Calculated properties

[r2SCAN] Cl on O's site in amorphous InGaZnO4 of low density (5.24 g/cm³), at an O site originally bonded to Ga at 1.82 Å, Zn at 1.90 Å, In at 2.11 Å (remark: a learned potential made the glass; not checked against measurements; one site in one model; in a larger cell the conduction band may take its electrons; the ion has left its site, so it's more like an interstitial near a neutral vacancy): (-/+) transition level below the conduction band = -0.38 eV